formula  space group  case  theory  result
Y4NO3  No. 221  -  TPSS  theoretical E_gap 0.00 eV
SnGe2C  R3m  -1% biaxial strain in the (0001) plane  r²SCAN  cell volume per atom 19.0 Å^3/atom
MnCoAs4  P2/m  -  PBEsol+DMFT  maximum long-time d-shell magnetic moment in the paramagnetic phase 0.833 μB; instantaneous d-shell moment (maximum over sites) 1.999 μB; QP mass enhancement 1.853
Ca4Cd  No. 87  -  GGA-PBEsol  density of states N(E) averaged over approximately EF ± 0.2 eV 1.079 states/eV per atom; isotropic shear modulus μ (Hill approximation) 9.57 GPa; E_Hill 25.05 GPa; elastic stiffness coefficient c11 31.33 GPa; elastic stiffness coefficient c12 17.11 GPa; elastic stiffness coefficient c13 15.48 GPa
TiPdNiAu  No. 119  -  SevenNet-0 (machine-learned potential)  compression modulus 167 GPa
TaZr2Mn  No. 71  -  HSE06  isotropic aggregate VS 2.617 km/s; Debye characteristic temperature from elastic data 330.6 K
Hf5Pd  P4/mmm  -  HSE06  compression modulus 116 GPa
Ba3Sr3Se2Te4  No. 5  -  GGA-PBEsol  εs 14.9
D03 Ta3W  -  -  SOGGA  minimum optical phonon frequency ω_min at the Γ point (imaginary modes negative) 151.7 1/cm
Al4BiAsSb2  No. 160  -  LDA  E_form -0.19 eV/atom
InGa2Al3As6  No. 156  +3% biaxial strain in the (0001) plane  DD-r²SCANH  theoretical E_gap 1.12 eV
W5Ag  No. 65  -  HISS  cell volume per atom 16.0 Å^3/atom
Cu2MoBr6  No. 148  -2.4% biaxial strain in the (0001) plane  r²SCAN+D3(BJ)  minimum optical phonon frequency ω_min at the Γ point (imaginary modes negative) 42.80 1/cm
YRhGe3  No. 107  -  MS2  density of states N(E) averaged over approximately EF ± 0.2 eV 0.291 states/eV per atom
monoclinic MgWO4  -  +3.38% shear strain between [100] and [010]  GGA-PBEsol  strain energy 1.745 meV atom⁻¹; shearing stress (τ) 1.536 GPa
Y2Ni2Cu  No. 71  -  PET-OMat-S (machine-learned potential)  compression modulus 91 GPa